1. thermal ALD of Mo on Mo(111) from MoCp(CO)2(NO), then O2, then H2, doses: 10 Pa for 2 s then 100 Pa for 10 s then 100 Pa for 10 s, with 5 s purges: a mean-field microkinetic model on rev-vdW-DF2 (worse than guessing on published processes) (remark: this model missed its lab check; the precursor already loosens a ligand as it lands; the model has no sink for the precursor's carbon, so any that stays limits growth; saturation is unsure, as dense layers rebuild the surface; self-limited growth, with solid MoO2 favoured) net GPC (Mo, 300 °C) 4.7 atoms/nm²
2. thermal ALD of MoSi2 on Mo/Si-terminated tetragonal MoSi2(110) from MoO2Br2, then SiH3CH3, doses: 10 Pa for 2 s then 100 Pa for 10 s, with 5 s purges: a mean-field microkinetic model on optB88-vdW//rev-vdW-DF2 (worse than guessing on published processes) (remark: this model missed its lab check; saturation is unsure, as dense layers rebuild the surface; no growth of MoSi2, with solid SiO2 favoured; that may be false, as this functional puts deposition too far uphill) net GPC (Mo, 400 °C) 0.00 atoms/nm², net GPC (Si, 400 °C) 0.00 atoms/nm²
3. thermal ALD of Mo2N on Mo/N-terminated β-Mo2N(001) from MoCl5, then N2H4, doses: 10 Pa for 2 s then 100 Pa for 10 s, with 5 s purges: a mean-field microkinetic model on RPBE//rev-vdW-DF2 (worse than guessing on published processes) (remark: this model missed its lab check; the model lacks some of a nitride's states, so a lack of growth may be false; saturation is unsure, as dense layers rebuild the surface; no growth of Mo2N; that may be false, as this functional puts deposition too far uphill) net GPC (Mo, 300 °C) 0.00 atoms/nm², net GPC (N, 300 °C) 0.00 atoms/nm², net GPC (Mo, 400 °C) 0.00 atoms/nm², net GPC (N, 400 °C) 0.00 atoms/nm²
4. thermal ALD of Mo5Si3 on Si-terminated Mo5Si3(110) from Mo((CH3)3CN)2(N(CH3)2)2, then Si2H6, doses: 10 Pa for 2 s then 100 Pa for 10 s, with 5 s purges: a mean-field microkinetic model on rev-vdW-DF2 (worse than guessing on published processes) (remark: this model missed its lab check; growth from the precursor alone may be false; the model has no sink for the precursor's carbon, so any that stays limits growth; saturation is unsure, as dense layers rebuild the surface; no growth of Mo5Si3, with solid Si3N4 favoured; that may be false, as this functional puts deposition too far uphill) net GPC (Mo, 400 °C) 0.00 atoms/nm², net GPC (Si, 400 °C) 0.0083 atoms/nm²